Computed values

InLi2F3 [Immm], at 4.5 GPa; PW91; volume: 12 Å³/atom